Calculated properties

| Compound | System | Theory | Remark | Y-O bond length (min) [Å] | max. Y-O bond distance [Å] |
|---|---|---|---|---|---|
| bixbyite-phase Y₂O₃(111) after hydroxylation, with 3.1 OH/nm² in bridging positions | surface Y atom (bonded to 5 O; 1.4 Å below the adsorbate-free surface's top heavy atom) beside the adsorbed product of the step O-H* + HfCl4 → O-HfCl3* + HCl, coverage 0.52 per nm² | r²SCAN+rVV10 | the product may have lower forms | 2.17 | 2.30 |